Calculated properties

compound & case & functional & remark & result \\
\hline
clean GaP(110) surface & reaction Te(C2H5)2(g) → TeC2H5* + C2H5* (dissociative adsorption; TeC2H5 goes to the Ga atom and C2H5 to the P atom) at two bonded surface atoms (bare Ga and bare P), computational cell spanning 1.25 nm^2 & r2SCAN+rVV10 & - & change in outward dipole moment per cell from the initial surface to the transition state 0.62 e Å; Δμ$_z$ (outward), adsorbed-product state minus pre-step surface 0.19 e Å \\
amorphous Si3N4 with 4.3 NH2 and 4.3 NH per nm² & etch step (*N)3Si(OH) + H2O(g) → (*N)2Si(OH)2 + *NH (H2O breaking the Si-N back bond), at the Si that starts bonded to O at 1.65, N at 1.74, N at 1.75 and N at 1.77 Å, whose 1.77 Å bond breaks, 1.16 nm² cell & r2SCAN+rVV10 & its edge-sharing tetrahedra may be unusually reactive; one patch of a glass that a learned potential made; one site of one small amorphous model; the surface is metastable, as it has a lower form & outward dipole moment of the cell with the products adsorbed, relative to the unreacted surface -0.15 e Å \\
amorphous Ta$_2$O$_5$ surface with a coverage of 4.7 OH/nm² & etch step HF(g) → F (on 1 Ta) + H (on 1 OH) (HF splitting its H-F bond, starting over Ta and O), lateral cell size: 1.27 nm² & r2SCAN+rVV10 & one patch of a glass that a learned potential made; the surface is metastable, as it has a lower form & outward dipole moment of the cell with the products adsorbed, relative to the unreacted surface 0.19 e Å \\
low-cristobalite SiO$_2$(101) carrying 4.9 single (Q³) SiOH groups per 100 Å² & reaction Zn-O-H* + LaCp3 → Zn-O-La(C5H5)2* + CpH (next cycle's ligand exchange; following O-H* + ZnMe2 → O-ZnMe* + CH4 and then O-ZnMe* + H2O → O-Zn(OH)* + CH4; the grafted Zn is bonded to one O and one OH of the surface), computational cell spanning 1.63 nm^2 & r2SCAN+rVV10 & other bonds change too & change in outward dipole moment per cell from the initial surface to the transition state 0.76 e Å; position of the slab's highest filled level on the vacuum scale following the reaction and release of any volatile product -5.73 eV; lowest unoccupied orbital energy of the slab on the vacuum scale after the step, once any gaseous product has left -1.73 eV; outward dipole of the supercell after the reaction and removal of any gaseous by-product, minus that of the pre-reaction surface 0.49 e Å \\
clean AlN(10-10) surface & reaction Si2H6(g) → SiH3* + SiH3* (dissociative adsorption; SiH3 goes to the N atom and SiH3 to the Al atom) at two bonded surface atoms (bare Al and bare N), computational cell spanning 1.23 nm^2 & r2SCAN+rVV10 & other bonds change too & change in outward dipole moment per cell from the initial surface to the transition state -0.01 e Å \\
(2×1) Si$_{0.5}$Ge$_{0.5}$(100) with one hydrogen atom chemisorbed on each atom of the surface dimers & etch step (*GeH)(*Si)2SiH + F2(g) → (*GeH)(*Si)SiHF + *SiF (F2 breaking the Si-Si back bond), Si site with initial bond lengths Si–H 1.49 Å, Si–Si 2.35 and 2.36 Å, Si–Ge 2.46 Å, cleavage of the 2.36 Å bond, 1.22 nm² surface cell & r2SCAN+rVV10 & one random arrangement of the alloy & Δμ$_⊥$ per cell (outward positive, post-step minus pre-step surface, any gas product gone) -0.17 e Å \\
bare (110) surface of GaAs & etch step *AsH2 + *AsH → *As + AsH3(g) (AsH3 forming from AsH2 and a neighbouring AsH; once the site has reacted with 3 HBr), lateral cell size: 1.35 nm² & r2SCAN+rVV10 & - & change in outward dipole moment per cell from the initial surface to the transition state 0.19 e Å \\
hydroxylated β-Ga2O3(010), with 5.8 terminal OH and 5.8 bridging OH per nm² & etch step *Ga + *OH + HI(g) → *Ga-I + H2O(g) (HI turning OH into H2O), 1.37 nm² cell & r2SCAN+rVV10 & the saddle covers only a later part of the step & change in outward dipole moment per cell from the initial surface to the transition state -0.48 e Å \\
clean AlAs(001)-c(4×4)β & reaction H2S(g) → SH* + H* (dissociative adsorption) at the two atoms of one dimer (bare As and bare As), centre dimer within its dimer block, A = 1.28 nm² & r2SCAN+rVV10 & - & change in outward dipole moment per cell from the initial surface to the transition state 0.01 e Å; Hirshfeld charge on the reacting S atom in the transition state -0.15 e; Hirshfeld charge on the reacting H atom in the transition state 0.00 e; Δμ$_z$ (outward), adsorbed-product state minus pre-step surface 0.16 e Å \\
Si(111), with one H on each top Si atom & etch step (*Si)SiI3 + HF(g) → *SiH + SiI3F(g) (HF breaking the last Si-Si back bond), 1.15 nm² cell & r2SCAN+rVV10 & - & change in outward dipole moment per cell from the initial surface to the transition state -0.12 e Å; Hirshfeld charge on the reacting F atom at the transition state -0.14 e; Hirshfeld charge on the reacting H atom at the transition state 0.02 e; Δμ$_⊥$ per cell (outward positive, post-step minus pre-step surface, any gas product gone) 0.14 e Å \\
Ge(100)-2×1 with the dangling bond of every dimer atom saturated by one Br & etch step (*Ge)2(*GeBr)GeBr + H2O(g) + H2O(g) → (*Ge)2(*GeBr)Ge(OH) + HBr(g) + H2O(g) (H2O replacing Br, with a second H2O as the proton's relay), lateral cell size: 1.28 nm² & r2SCAN+rVV10 & - & Δμ$_⊥$ per cell (outward positive, post-step minus pre-step surface, any gas product gone) 0.06 e Å \\
clean InP(110) surface & reaction In(CH3)3(g) → In(CH3)2* + CH3* (dissociative adsorption; In(CH3)2 goes to the P atom and CH3 to the In atom) at two bonded surface atoms (bare In and bare P), computational cell spanning 1.47 nm^2 & r2SCAN+rVV10 & other bonds change too & change in outward dipole moment per cell from the initial surface to the transition state 0.18 e Å \\
H-covered diamond(111) & neutral N atom on C's site, computational cell spanning 0.88 nm^2 & r2SCAN+rVV10 & a carrier lies partly on the slab's underside; a state is metallic, and so sensitive to the k-mesh & change in the cell's outward dipole (with N in the top atomic layer, from the slab with N in the eighth atomic layer) -0.56 e Å; change in the cell's outward dipole (with N in the fourth atomic layer, from the slab with N in the eighth atomic layer) -0.20 e Å \\